First-principles data

At the PBE level, Pb4Hg4S7Se in Cm (remark: doubtful: it includes the strain energy of another functional's geometry) shows a heat of formation of -0.2 eV/atom.

According to MS2, ZrTi3Si4 in Pm (remark: doubtful: it includes the strain energy of another functional's geometry) has a heat of formation of -0.7 eV/atom.

According to PBEsol, tetragonal LuTaO4 in I-4m2 has a heat of formation of -3.3 eV/atom.

At the PET-OMAD-S (machine-learned potential) level, monoclinic HgZnGaSb2 in P2/m shows a heat of formation of 0.1 eV/atom.

According to rSCAN, monoclinic HfTaGe2Si2 in C2 (remark: doubtful: it includes the strain energy of another functional's geometry) has a heat of formation of -0.4 eV/atom.

According to PBE, TiNF in F-43m has a heat of formation of -1.8 eV/atom.

According to BLYP, B6AlSb7 in R3 (remark: doubtful: it includes the strain energy of another functional's geometry) has a heat of formation of 0.4 eV/atom.

At the PBE level, a sheet of FeBiSbTe4 shows a heat of formation of 0.0 eV/atom.

According to PBE, Al5Sb3As2 in I-4m2 (remark: doubtful: it includes the strain energy of another functional's geometry) has a heat of formation of -0.3 eV/atom.

At the MACE-MPA-0 (machine-learned potential) level, KSrIn3P4 in P-43m shows a heat of formation of -0.1 eV/atom.

According to SCAN, WMoC2 in R-3m (remark: doubtful: it includes the strain energy of another functional's geometry) has a heat of formation of 0.3 eV/atom.

According to r²SCAN, trigonal ordered PtS0.5SeTe0.5 in P3m1 (remark: doubtful: it includes the strain energy of another functional's geometry) has a heat of formation of 0.1 eV/atom.

According to rVV10, trigonal GeSc4Te7 in P-3m1 has a heat of formation of -1.0 eV/atom.

According to PET-OMat-S (machine-learned potential), tetragonal ordered Ba1.5Sr1.5PbS in P-4m2 has a heat of formation of -1.0 eV/atom.

According to PET-MAD-S 1.6 (machine-learned potential), rhombohedral ordered Ga0.6Al0.4P in R3m has a heat of formation of -0.6 eV/atom.

At the PBEsol level, tetragonal ordered PbTi0.5Zr0.5O3 in I4mm shows a heat of formation of -2.5 eV/atom.

At the PET-OMat-S (machine-learned potential) level, cubic Li3CrS4 in P-43m shows a heat of formation of -0.9 eV/atom.

According to PBE, cubic NiSi2 in Fm-3m has a heat of formation of -0.3 eV/atom. When it is measured, the formation enthalpy is -20.7 kcal/mol (CaF2 type).

At the PBE+U level, triclinic La3Co5GeO14 in P1 shows a heat of formation of -2.3 eV/atom.

According to PBEsol+D3(BJ), trigonal ordered InSe0.75S0.25 in P3m1 (remark: doubtful: it includes the strain energy of another functional's geometry) has a heat of formation of -0.5 eV/atom.

According to PBE, orthorhombic PrMn5Sn in Pnma has a heat of formation of 0.0 eV/atom.

At the PBEsol level, orthorhombic Pb2CdSSe2 in Immm shows a heat of formation of -0.5 eV/atom.

According to PET-OMAD-S (machine-learned potential), tetragonal ordered HgS0.5Se0.5 in P-4m2 has a heat of formation of -0.2 eV/atom.

At the rSCAN level, SiGe2Sb4 in P21/m (remark: doubtful: it includes the strain energy of another functional's geometry) shows a heat of formation of 0.3 eV/atom.

According to LDA, VWO5 in I4mm has a heat of formation of -2.4 eV/atom.

At the PBE+D3 level, orthorhombic ordered In0.5Ga0.5P0.5Sb0.5 in Pmn21 (remark: doubtful: it includes the strain energy of another functional's geometry) shows a heat of formation of -0.2 eV/atom.

At the PBEsol level, tetragonal ordered PbHf0.5Zr0.5O3 in P4/mmm shows a heat of formation of -2.6 eV/atom.

At the r2SCAN+rVV10 level, GeAl2Te4 in R-3m (remark: doubtful: it includes the strain energy of another functional's geometry) shows a heat of formation of -0.1 eV/atom.

At the PBE level, hexagonal Dy3FeAlS7 in P63 shows a heat of formation of -1.9 eV/atom.

According to rVV10, Cr3Pt in P63/mmc has a heat of formation of 0.0 eV/atom.

According to PBE+D3(BJ), Hg2Sb2Te5 in P-3m1 has a heat of formation of -0.1 eV/atom.

According to PBEsol, Sn2GePb in P3m1 has a heat of formation of 0.2 eV/atom.